## Nb$_{3}$Ru$_{4}$Al in P4/mmm, No. 123, neutral Nb-on-Al antisite, 32-atom supercell, referenced to the pure elements
PET-OMAD-S (machine-learned potential) results
defect formation enthalpy ΔH$_{f}$: 1.57 eV

## SrAu$_{2}$SnS$_{4}$ (010) in I222, No. 23, slab thickness = 15.2 Å
PBEsol+D3 results
ionization potential: 5.36 eV

## Mg$_{2}$Sc$_{3}$Pd$_{4}$, thin (0001)-oriented layer, around 9 Å in thickness, indices relative to the ordered structure's axes, outermost Sc exchanged for Zr
HSE results
density of states within about 0.2 eV of the Fermi energy: 0.709 states/eV per atom

## Ni$_{2}$AuGa in P4/mmm, No. 123, Zn dopant on a Ga site, substitution level 1/8
r²SCAN results
lattice parameter a: 3.809 angstrom
unit cell dimension c: 3.559 angstrom
mean dopant-site bond length (CN = 12): 2.648 angstrom
per-atom volume change ΔV/V$_{0}$: -0.081 %

## Hf$_{3}$NbCN$_{2}$ (010) in Imm2, No. 44, slab thickness = 9.0 Å
r2SCAN+SOC results
density of states within about 0.2 eV of the Fermi energy: 0.509 states/eV per atom

## Ca$_{3}$CrN$_{3}$ in Cmcm, No. 63
LDA results
remark: doubtful: differences from other cells or methods may come from unequal k-meshes, smearings or other settings
maximum site-projected spin moment: 0.751 Bohr magnetons

## Ti4PdS8 in F-43m, neutral Ti vacancy, 52-atom cell, from the pure elements
GGA-PBEsol results
defect formation enthalpy ΔH$_{f}$: 5.38 eV

## Y$_{4}$P$_{3}$Se in I4/mmm, No. 139, Bi dopant on an Y site (next to 5 P and 1 Se), substitution level 1/16
r2SCAN-L results
density of states within about 0.4 eV of the Fermi energy: 0.224 states/eV per atom